DFT (r2SCAN) run on PrScPt (I4/mmm), species: H2 O2 finished: energy release (−ΔE) on reactive uptake of H2 = 1.99 eV per molecule, first-step gravimetric H2 capacity = 0.32 %, energy release (−ΔE) on reactive uptake of O2 = 12.29 eV per molecule, first-step gravimetric O2 capacity = 2.9 %
DFT (r2SCAN) run on Tb2ThNi2 (C2/m), species: H2 finished: energy release (−ΔE) on reactive uptake of H2 = 2.35 eV per molecule, first-step gravimetric H2 capacity = 0.30 %
DFT (r2SCAN) run on Y3Pd (Pnma), species: H2 finished: energy release (−ΔE) on reactive uptake of H2 = 2.35 eV per molecule, first-step gravimetric H2 capacity = 1.08 %